Computed values

Within PBEsol, La2PdSi6 (No. 38) is found to have a calculated density of 5.138 g/cm^3, an avg. NN distance rNN of 2.527 angstrom, an a of 4.066 angstrom, a b of 3.958 angstrom, a c lattice constant of 22.20 angstrom and an average nearest-neighbor distance at the 5-coordinate Pd site of 2.426 angstrom. Al3NP2 (I-4m2) was studied in LDA, where its average volume per atom equals 16.0 A^3/atom.